| crystal | space group | case | theory | remark | result |
|---|---|---|---|---|---|
| rutile TiO₂ codoped with 1 La_Ti and 1 Sb_Ti per 8 f.u. | - | minimum-energy configuration among those examined, no residual stress, sp. gr. C2, rutile parent-cell axes (a ≤ b) | LDA | the same calculation in PBEsol on the r2SCAN+rVV10 structure missed its lab check; the rutile cell is partly reconstructed; functionals give different forms of the rutile cell | high-frequency dielectric constant along a 5.83; ε∞ (E ∥ b) 5.83; clamped-ion dielectric constant in the c direction 6.44 |
| reactant-complex minimum on the gas-phase potential energy surface for HfI₄ + SiH(OSiH₃)₃ → HfHI₃ + SiI(OSiH₃)₃ | - | singlet; second reactant: a molecular model of a hydride; surface modeled: silica | ωB97X-D3(BJ) | - | entropy difference ΔS vs. free reactants (298 K, 1 bar) -197.0 J/(mol K); bond length d_Hf–O of the additional bond between the two reacting species 2.30 angstrom; Hf-O Mayer bond order (extra bond between the reactants) 0.30; Hirshfeld charge of the first reactant fragment -0.02 e |
| decomposition of surface-bound CH₂CHCH to surface-bound CHCHCH and hydrogen adatom on Co(0001) | - | - | harmonic transition-state theory on optB88-vdW//rev-vdW-DF2 | the same calculation in rev-vdW-DF2 missed its lab check on barriers | decadic logarithm of the forward rate coefficient in s⁻¹ at 200 °C 9.6; decadic logarithm of the forward rate coefficient in s⁻¹ at 300 °C 10.3; decadic logarithm of the forward rate coefficient in s⁻¹ at 400 °C 10.7; log10 of the backward rate constant in site⁻¹ s⁻¹ at 300 °C and unit coverages 8.7 |
| underdense amorphous InGaZnO₄ of density 5.24 g/cm³ | - | O atom (neighbours Ga at 1.80 Å (which has 4 O), Zn at 1.92 Å (4 O), Zn at 1.94 Å (2 O); 2.68 Å from the defect) at an O vacancy (charge 0; the missing O was bonded to 1 Ga and 2 Zn; nearest metals Zn at 1.4 Å, Zn at 1.6 Å, Ga at 1.6 Å, Zn at 3.5 Å and Ga at 3.6 Å), 1 eV line broadening, absolute energy scale set by the measured peak of ZnO | r2SCAN with half a core hole | such values missed their lab check; a learned potential made the glass | oxygen K-edge photoabsorption onset (defined by σ reaching 0.25 Mb) 531.89 eV; centroid energy of the O K-edge absorption spectrum between 528 and 548 eV 538.84 eV; position of the 1st of 2 absorption peaks at the O K edge 534.4 eV; position of the 2nd of 2 oxygen K-edge absorption peaks 536.8 eV |
| Mg-substituted ZnO in the zinc blende structure, with a Mg cation site fraction of 66.7% | - | fully relaxed Mg₃₂Zn₁₆O₄₈ supercell, one special quasi-random structure | r2SCAN | not checked against measurements | a lattice parameter 4.557 angstrom |
| amorphous In-Ga-Zn-O (In:Ga:Zn = 2:1:3) | - | Zn atom (bonded to 4 O; 3.91 Å from the defect) at an O vacancy (charge 0; the missing O was bonded to 1 In, 2 Ga and 1 Zn; nearest metals Ga at 1.5 Å, In at 1.9 Å, Zn at 2.0 Å, Ga at 2.4 Å and In at 3.2 Å) | LAK on r2SCAN geometries | such values missed their lab check; a learned potential made the glass | C_Q (e²qQ/h) of ⁶⁷Zn -29.7 MHz |
| gaseous BrF3 | - | name: bromine trifluoride | ωB97M-V//ωB97X-D3(BJ) | not checked against measurements; spin-contaminated | E(neutral) − E(anion) at the anion's equilibrium geometry 5.03 eV |
| N₂H₄ adsorbed on Ru(0001) precovered with 1 ML H in fcc hollows | - | molecular adsorbate, areal density 0.99 nm⁻² | r2SCAN+rVV10 | - | shortest bond from adsorbate N to surface Ru 2.34 angstrom; largest N-H bond length change upon adsorption 0.009 angstrom; largest Δr(N–N) upon adsorption 0.005 angstrom |
| gaseous TiH | - | - | PBE0-D3(BJ) | - | electric dipole moment 2.65 D; highest occupied molecular orbital (HOMO) energy -4.71 eV; calculated ε_LUMO − ε_HOMO 3.15 eV; zero-point correction 9.4 kJ mol⁻¹; standard entropy S° at 298 K 212 J/(mol K); harmonic vibrational frequency of the most intense IR band 1566 cm^-1 |
| B substituted for Si at the (101) twin boundary in TiSi₂ (C54 structure) | - | areal solute density 2.49 atoms/nm², lattice parameters ordered a < b < c | LAK + Landauer transport | the same calculation in r2SCAN missed its lab check on pure metals' clean boundaries; may not be converged | solute contribution to the specific grain boundary resistance -0.038 fΩ m²; areal resistance 0.926 fΩ m²; average electron reflection coefficient 37.5 %; conductance per area from the Landauer formula 0.4046 ×10¹⁵ S/m² |
| Rh₃Te₈ | R3̄ | r2SCAN-relaxed structure | PBEsol + Boltzmann transport with a constant mean free path | the same calculation in r2SCAN missed its lab check; without dispersion, so weakly bound layers or chains may lie too far apart; so anisotropic that a polycrystal's value can lie far from the mean | single-band carrier concentration at 295 K from the absolute value of the mean RH 0.352 ×10²² cm⁻³; Hall mobility per nm of mean free path at 295 K 4.67 cm²/(V s) |
| gas-phase reaction Ru(dmbd)(CO)3 → Ru(CO)3 + dmbd | - | dmbd: 2,3-dimethylbutadiene | ωB97M-V//PBE0-D3(BJ) | not checked against measurements | bond-breaking enthalpy at 298 K 279.2 kJ mol⁻¹; ΔrG (298 K, 1 bar) 219 kJ mol⁻¹; ΔrG (500 K, 1 bar) 176 kJ mol⁻¹; ΔrG (700 K, 1 bar) 135 kJ mol⁻¹ |
| zinc-blende AsGa | - | Ru atom occupying a Ga lattice site (Ru_Ga), overall spin moment 0 μB when the defect charge is +1, 1 μB when it is 0 | HISS | from an extrapolated curve; such barriers missed their lab check, and real ones can be far lower | ΔEb for electron capture, q = +1 (classical, from potential energy curves along the configuration coordinate) 0.99 eV |
| antipolar orthorhombic (Pbca) HfO2 with uncompensated vacancies on 1.56% of the O sites | - | clamped to the polar phase's (111) plane at 0% biaxial strain, in its own lowest orientation, Hf32O63 cell | r2SCAN+rVV10 | not checked against measurements | energy referenced to the polar Pca21 film -19.5 meV per formula unit |
| β-Si3N4 | P63/m | P on Si's site | r2SCAN | - | distance between P and its nearest neighbor N in the -1 charge state 1.72 angstrom; off-center displacement of P (charge state -1) 1.38 angstrom; distance between P and its nearest neighbor N in the -3 charge state 1.78 angstrom; off-center displacement of P (charge state -3) 1.79 angstrom |
| gas-phase dissociation Ni(vtms)(CO)2⁺ → Ni(CO)2⁺ + SiMe3(vinyl) | - | vtms: vinyltrimethylsilane | ωB97M-V//ωB97X-D3(BJ) | not checked against measurements; far from the other functionals; the double hybrid and the other functionals disagree | energy of dissociation at 0 K 1.62 eV |